Within DFT (r2SCAN), Ho<sub>2</sub>Te<sub>4</sub>O<sub>11</sub> (C2/c) (at 300 K) is found to have a median phonon mean free path for heat conduction of 33 nm, a median group velocity of heat-carrying phonons of 2.4 km/s and a median relaxation time of heat-carrying phonons of 13 ps.
Within DFT (r2SCAN), SrNb<sub>2</sub>O<sub>6</sub> (P-31m) is found to have a bulk modulus of 87 GPa.